Simulation summary

Crystal  Symmetry  Case  Theory  Remark  Result
native copper oxide modeled as Cu2O(100) with 5.6 bridging OH nm⁻²  -  reaction Ru(tmm)(CO)3 → Ru(tmm)(CO)2* + CO (Ru(tmm)(CO)3 = tricarbonyl(trimethylenemethane)ruthenium) at a full inhibitor layer of aniline (bound by aniline + OH* → C6H6N* + H2O; 4.2 per nm²), lateral cell area: 1.43 nm²  HSE06-D3(BJ)//r²SCAN+rVV10  not checked against measurements; from a constrained structure, not a true saddle  transition-state level, with the zero of energy at the separated reactants 4.04 eV; ΔE‡ (from the adsorbed state) 4.57 eV; ΔETS = ETS(with inhibitor) − ETS(without inhibitor), best site on each surface 3.01 eV
CCN(a) → C2(a) + N(a) on RhAl(110)-Al/Rh  -  -  RPBE//rev-vdW-DF2  -  intrinsic activation energy of the surface step, from the adsorbed reactant 2.42 eV
distorted-rutile niobium(IV) oxide  I41/a  As-on-O substitution (As_{O}), 16f site, 3-fold Nb coordination, ⟨d⟩ = 2.08 Å  r2SCAN  this charge state isn't settled  nearest-neighbor As-Nb distance (charge state +1) 2.37 Å; distance of the As atom from the lattice site, charge +1 0.64 Å; nearest-neighbor As-Nb distance (charge state -1) 2.46 Å; distance of the As atom from the lattice site, charge -1 0.66 Å
Ir(111), with a quarter layer of O in fcc hollows (2×2)  -  Si atom (in SiH; bonded to H, and to O and 2 Ir of the surface) of reacted SiH2 (split into SiH (on Ir and O) and H (on Ir)), coverage 0.98 per nm²  RPBE ΔSCF on r²SCAN+rVV10 geometries  not checked against measurements; other products may be lower  Si 2p3/2 binding energy shift relative to Si bonded to 2 H in gas-phase SiH2, with the work function of the adsorbate-free surface added -3.02 eV
the gas-phase dissociative ionization e⁻ + BFI2 → BI2⁺ + F + 2 e⁻  -  -  r²SCAN-D4//ωB97X-D3(BJ)  not checked against measurements  reaction threshold energy from thermochemistry at 0 K 13.64 eV
isolated neutral Co–La atom pair  -  collision: head-on, energy: CM frame, electronic state: lowest found  scalar-relativistic PBE0  not checked against measurements  r_min at 1 eV 1.629 Å; r_min at 3 eV 1.568 Å; r_min at 10 eV 1.443 Å; r_min at 30 eV 1.274 Å; r_min at 100 eV 1.054 Å; r_min at 300 eV 0.851 Å
free-standing wurtzite (P6_3mc) AlN(10-10) slab with 6 cation layers  -  2×1 slab, coverage of 3 HF per 31 Å² on each face  r²SCAN on r²SCAN+rVV10 geometries  not checked against measurements; some molecules are loosely bound and turn easily; sensitive to the arrangement of H  abs(E_vac(top face) − E_vac(bottom face)) 0.00 eV
one Na atom on free-standing monolayer 1H-WSe2 with two Se vacancies, one in each face and as close as they can be  -  -  r²SCAN+rVV10  not checked against measurements  penetration barrier through the sheet from the landing site 5.03 eV